Computed values

compound, symmetry, method, remark, specific surface energy [J m⁻²]
hexagonal WSi2P2 (10-10) surface, "P6_3/mmc, No. 194", r²SCAN, -, 1.25
orthorhombic Th2K2Se5 (010) surface, "Cmc2_1, No. 36", r²SCAN, perhaps lowered by a distortion, 0.30